When CaPd4Zn2Ga (R-3m) is calculated with r²SCAN, the electrons per atom (filled shells, Ga 4p) is 2.4 and the band centre from the Fermi level (filled shells, Ga 4p) is -3.96 eV.
We ran r2SCAN+rVV10 shifted to the HSE06 gap on AgZnInTe₃ (Cm, monoclinic) and found that its refractive index at 589 nm (along b) is 2.94, its refractive index at 589 nm (at 13° from a) is 3.42 and its refractive index at 589 nm (at 39° from c) is 3.45.
We ran r²SCAN on Ti₆CON (P4₂nm, tetragonal) and found that its mean Bader basin volume (Ti) is 12.7 Å³, its mean Bader basin volume (C) is 14.6 Å³, its mean Bader basin volume (O) is 10.0 Å³ and its mean Bader basin volume (N) is 11.9 Å³.
When TlInGa₂I₄ (P2/m, monoclinic) is calculated with r2SCAN+rVV10 shifted to the HSE06 gap, the refractive index at 589 nm (along b) is 3.11, the refractive index at 589 nm (along a) is 3.11 and the refractive index at 589 nm (perpendicular to the ab plane) is 3.13.